Calculated properties

Within DFT-r2SCAN, MoAl4 [Cm] is found to have a net magnetic moment of 0.00 μB per atom. the hafnium gallium carbide Hf2GaC [P63/mmc] was studied in r2SCAN+rVV10, where its net magnetic moment equals 0.00 μB per atom.